Simulation summary

Crystal & System & Method & Remark & ΔE$_{elec}$ of reaction [eV] & Reaction free energy at 200 °C with each gas at 1 bar [eV] & Reaction free energy at 300 °C with each gas at 1 bar [eV] & Reaction free energy at 400 °C with each gas at 1 bar [eV] \\
\hline
the reaction WH2Cp2(g) + 4 H2(g) → W(s) + 5 C2H4(g) & - & RPBE//rev-vdW-DF2 & this method missed its lab check, putting depositions too far uphill & -1.38 & -1.59 & -1.77 & -1.93 \\
reaction 13 Al(CH3CH(CH2)CH3)3(g) + 3 [CuI]3(g) → Cu9Al4(s) + 9 Al(CH3CH(CH2)CH3)2I(g) + 21 CH3C(CH2)CH3(g) + 21/2 H2(g) & - & RPBE//rev-vdW-DF2 & this method missed its lab check, putting depositions too far uphill & 0.31 & -19.83 & -23.42 & -27.03 \\
reaction Rh(Me-amd)(CO)2(g) + AlH3(N(CH3)3)(g) → Rh(s) + AlH2(Me-amd)(g) + N(CH3)3(g) + 2 CO(g) + 1/2 H2(g) & Me-amd: N,N'-dimethylacetamidinate & optB88-vdW//rev-vdW-DF2 & this method missed its lab check, putting depositions too far uphill & 0.48 & -1.34 & -1.68 & -2.01 \\
the reaction RuCl2(CO)3(g) + 5/2 AlH(CH3)2(g) → RuAl(s) + 5/4 Al(CH3)2Cl(g) + 1/4 AlCl3(g) + 3 CO(g) + 5/2 CH4(g) & - & RPBE//rev-vdW-DF2 & this method missed its lab check, putting depositions too far uphill & -4.16 & -5.85 & -6.22 & -6.58 \\
reaction NiCp2(g) + SiCl4(g) + 3 H2(g) → NiSi(s) + 2 CpH(g) + 4 HCl(g) & - & rev-vdW-DF2 & this method missed its lab check, putting depositions too far uphill & 1.03 & 0.26 & 0.07 & -0.11 \\
the reaction Pt(CH3)2(cod)(g) + 11 H2(g) → Pt(s) + 10 CH4(g) & cod: 1,5-cyclooctadiene & rev-vdW-DF2 & this method missed its lab check, putting depositions too far uphill & -9.92 & -7.99 & -7.90 & -7.76 \\
the reaction Ir(C2H4)2(acac)(g) → Ir(s) + 2 CH2CO(g) + 2 C2H4(g) + 1/2 C2H2(g) + H2(g) & acac: acetylacetonate & rev-vdW-DF2 & this method missed its lab check, putting depositions too far uphill & 4.17 & 0.20 & -0.51 & -1.21 \\
reaction 1/2 [CoCl2]2(g) + 5/4 Si2H6(g) → CoSi2(s) + 1/2 SiCl4(g) + 15/4 H2(g) & - & r2SCAN+rVV10//rev-vdW-DF2 & this method missed its lab check, putting depositions too far uphill & -3.64 & -4.65 & -4.83 & -5.01 \\
reaction Nb(CH$_3$)$_3$Cl$_2$(gas) + 9/4 SiH$_3$CH$_3$(gas) ⟶ NbSi$_2$(solid) + 1/4 SiCl$_2$(gas) + 21/4 CH$_4$(gas) + 3/2 HCl(gas) & - & RPBE//rev-vdW-DF2 & this method missed its lab check, putting depositions too far uphill & -3.80 & -5.27 & -5.62 & -5.97 \\
reaction Ru(dmpd)2(g) + 8 O3(g) → Ru(s) + 10 CO2(g) + 4 CO(g) + 11 H2(g) & dmpd: 2,4-dimethylpentadienyl & r2SCAN+rVV10//rev-vdW-DF2 & this method missed its lab check, putting depositions too far uphill & -54.15 & -66.18 & -68.30 & -70.42 \\
reaction Mo(PhMe)2(g) + 6 H2(g) → Mo(s) + 7 C2H4(g) & - & r2SCAN+rVV10//rev-vdW-DF2 & this method missed its lab check, putting depositions too far uphill & 1.23 & 0.70 & 0.44 & 0.21 \\
reaction 1/2 AlH3(N(CH3)3)(g) + 1/2 [Cu(Me-amd)]2(g) → Cu(s) + 1/2 AlH2(Me-amd)(g) + 1/2 HMe-amd(g) + 1/2 N(CH3)3(g) & HMe-amd: N,N'-dimethylacetamidine, Me-amd: N,N'-dimethylacetamidinate & RPBE//rev-vdW-DF2 & this method missed its lab check, putting depositions too far uphill & -0.96 & -1.42 & -1.52 & -1.62 \\